Simulation summary

When antipolar orthorhombic ZrO2 (space group Pbca) in which lanthanum and gadolinium substitute for 6.25% and 6.25% of the cations, respectively, and 3.12% of the oxygen sites are left empty to compensate (fully relaxed, single Zr28La2Gd2O62 SQS) is calculated with PBEsol (remark: not checked against measurements; the polar phase is strongly distorted), the energy difference from the polar Pca2_1 phase, E − E(Pca2_1) is 2.3 meV per formula unit.

When monoclinic (P21/c) ZrO2 with In on 12.5% of the cation sites and compensating vacancies on 3.12% of the O sites (stress-free, one quasi-random Zr28In4O62 cell) is calculated with r²SCAN+rVV10 (remark: not checked against measurements), the energy difference from the polar Pca2_1 phase, E − E(Pca2_1) is -30.2 meV per formula unit.

We ran r²SCAN+rVV10 on La-doped monoclinic ZrO2 (P21/c) with La on 6.25% of cation sites and charge-compensating vacancies on 1.56% of O sites (fully relaxed, single Zr30La2O63 SQS) (remark: not checked against measurements) and found that its energy difference from the polar Pca2_1 phase, E − E(Pca2_1) is -9.7 meV per formula unit.

When monoclinic (P21/c) HfO2 with Sc on 6.25% of the cation sites, compensating vacancies on 1.56% of the O sites and uncompensated vacancies on 1.56% of the O sites (stress-free, one quasi-random Hf30Sc2O62 cell) is calculated with r²SCAN+rVV10 (remark: not checked against measurements), the energy difference from the polar Pca2_1 phase, E − E(Pca2_1) is -38.8 meV per formula unit.

When Lu/Ta co-doped orthorhombic Pbcn HfO2 with 3.12% Lu and 3.12% Ta on the cation sites (fully relaxed, single Hf30LuTaO64 SQS) is calculated with PBEsol (remark: not checked against measurements), the energy difference from the polar Pca2_1 phase, E − E(Pca2_1) is 59.0 meV per formula unit.

We ran LDA on antipolar orthorhombic (Pbca) HfO2 with Ce on 18.8% of the cation sites (stress-free, one quasi-random Hf26Ce6O64 cell) (remark: not checked against measurements) and found that its energy difference from the polar Pca2_1 phase, E − E(Pca2_1) is -4.6 meV per formula unit.

We ran LDA on yttrium and fluorine co-doped monoclinic Hf0.5Zr0.5O2 (P21/c) with cation-site and anion-site dopant fractions of 6.25% and 3.12% respectively (fully relaxed, single Hf15Zr15Y2O62F2 SQS) (remark: not checked against measurements) and found that its energy difference from the polar Pca2_1 phase, E − E(Pca2_1) is -35.2 meV per formula unit.

We ran r²SCAN+rVV10 on Ca+Mo co-substituted ZrO2 with the tetragonal P42/nmc structure (cation-site fractions: 3.12% Ca, 3.12% Mo) (fully relaxed, single Zr30CaMoO64 SQS) (remark: this method missed its lab check) and found that its energy difference from the polar Pca2_1 phase, E − E(Pca2_1) is 2.7 meV per formula unit.

When tetragonal (P42/nmc) HfO2 co-doped with Y on 12.5% and Ge on 6.25% of the cation sites, with compensating vacancies on 3.12% of the O sites (fully relaxed, single Hf26Y4Ge2O62 SQS) is calculated with r²SCAN+rVV10 (remark: this method missed its lab check; the tetragonal cell is distorted, and is tetragonal only on average), the energy difference from the polar Pca2_1 phase, E − E(Pca2_1) is -35.4 meV per formula unit.

When O-deficient antipolar orthorhombic (Pbca) ZrO2 with 4.69% of the O sites vacant, uncompensated (σ = 0, Zr32O61 supercell) is calculated with HSE06 on r²SCAN+rVV10 geometries (remark: not checked against measurements), the energy difference from the polar Pca2_1 phase, E − E(Pca2_1) is -12.2 meV per formula unit.

We ran r²SCAN+rVV10 on Pb-substituted Pbca ZrO2 (antipolar orthorhombic), Pb/(all cations) = 9.38%, compensating O vacancy site fraction = 4.69% (fully relaxed, single Zr29Pb3O61 SQS) (remark: not checked against measurements) and found that its energy difference from the polar Pca2_1 phase, E − E(Pca2_1) is -8.7 meV per formula unit.

When 6.25 cat.% Sr-doped monoclinic (P21/c) ZrO2 with charge-compensating vacancies on 3.12% of the oxygen sites and the dopants filling consecutive cation planes perpendicular to the c axis of the polar phase (σ = 0, Zr30Sr2O62 supercell) is calculated with r2SCAN (remark: not checked against measurements), the energy difference from the polar Pca2_1 phase, E − E(Pca2_1) is -35.8 meV per formula unit.

When tetragonal HfO2:Zr (P42/nmc, Zr at 50% of cations) (fully relaxed, single Hf16Zr16O64 SQS) is calculated with r2SCAN (remark: the same calculation in r2SCAN+rVV10 missed its lab check), the energy difference from the polar Pca2_1 phase, E − E(Pca2_1) is 56.3 meV per formula unit.

When antipolar orthorhombic ZrO2 (space group Pbca) in which yttrium and gallium substitute for 6.25% and 6.25% of the cations, respectively, and 3.12% of the oxygen sites are left empty to compensate (fully relaxed, single Zr28Y2Ga2O62 SQS) is calculated with r2SCAN (remark: not checked against measurements), the energy difference from the polar Pca2_1 phase, E − E(Pca2_1) is 7.2 meV per formula unit.

We ran HSE06 on r²SCAN+rVV10 geometries on non-polar orthorhombic (Pbcn) HfO2 with Y on 6.25% of the cation sites, compensating vacancies on 1.56% of the O sites and uncompensated vacancies on 3.12% of the O sites (fully relaxed, single Hf30Y2O61 SQS) (remark: not checked against measurements; an electronic state is unsure) and found that its energy difference from the polar Pca2_1 phase, E − E(Pca2_1) is 35.7 meV per formula unit.

When Hf0.5Zr0.5O2 in the tetragonal P42/nmc structure with La replacing 6.25% of the cations, charge-balanced by vacancies on 1.56% of the O sites (fully relaxed, single Hf15Zr15La2O63 SQS) is calculated with HSE06 on r²SCAN+rVV10 geometries (remark: the same calculation in r2SCAN+rVV10 missed its lab check; the tetragonal cell is distorted, and is tetragonal only on average), the energy difference from the polar Pca2_1 phase, E − E(Pca2_1) is 16.8 meV per formula unit.

When Lu+Nb co-substituted HfO2 with the tetragonal P42/nmc structure (cation-site fractions: 3.12% Lu, 3.12% Nb) (fully relaxed, single Hf30LuNbO64 SQS) is calculated with PBEsol (remark: the same calculation in r2SCAN+rVV10 missed its lab check), the energy difference from the polar Pca2_1 phase, E − E(Pca2_1) is 66.7 meV per formula unit.

We ran LDA on antipolar orthorhombic (Pbca) HfO2 with Sn on 3.12% of cation sites and uncompensated O vacancies on 1.56% of O sites (fully relaxed, single Hf31SnO63 SQS) (remark: not checked against measurements) and found that its energy difference from the polar Pca2_1 phase, E − E(Pca2_1) is -13.7 meV per formula unit.

When antipolar ZrO2 (orthorhombic, Pbca, No. 61) with site occupancies of 3.12% Nb (cation) and 1.56% N (anion) (fully relaxed, single Zr31NbO63N SQS) is calculated with PBEsol (remark: not checked against measurements), the energy difference from the polar Pca2_1 phase, E − E(Pca2_1) is -7.6 meV per formula unit.

We ran r2SCAN on monoclinic ZrO2 (P21/c) alloyed with In and Ta at 6.25% and 6.25% of the metal sites, respectively (fully relaxed, single Zr28In2Ta2O64 SQS) (remark: not checked against measurements) and found that its energy difference from the polar Pca2_1 phase, E − E(Pca2_1) is -43.9 meV per formula unit.

When W-doped m-Hf0.5Zr0.5O2 (space group P21/c), 6.25% W and 3.12% charge-compensating vacancies on the cation sites (fully relaxed, single Zr15Hf14W2O64 SQS) is calculated with HSE06 on r²SCAN+rVV10 geometries (remark: not checked against measurements), the energy difference from the polar Pca2_1 phase, E − E(Pca2_1) is -57.9 meV per formula unit.

We ran r²SCAN+rVV10 on antipolar orthorhombic HfO2 (space group Pbca) in which aluminum and cerium substitute for 6.25% and 3.12% of the cations, respectively, and 1.56% of the oxygen sites are left empty to compensate (fully relaxed, single Hf29Al2CeO63 SQS) (remark: not checked against measurements) and found that its energy difference from the polar Pca2_1 phase, E − E(Pca2_1) is -10.4 meV per formula unit.

We ran PBEsol on HfO2 in the tetragonal P42/nmc structure with Yb replacing 6.25% of the cations, charge-balanced by vacancies on 1.56% of the O sites (fully relaxed, single Hf30Yb2O63 SQS) (remark: the same calculation in r2SCAN+rVV10 missed its lab check) and found that its energy difference from the polar Pca2_1 phase, E − E(Pca2_1) is 40.2 meV per formula unit.

We ran r²SCAN+rVV10 on monoclinic (P21/c) Hf0.5Zr0.5O2 with Sn on 6.25% of the cation sites and uncompensated vacancies on 3.12% of the O sites (stress-free, one quasi-random Hf15Zr15Sn2O62 cell) (remark: not checked against measurements) and found that its energy difference from the polar Pca2_1 phase, E − E(Pca2_1) is -20.1 meV per formula unit.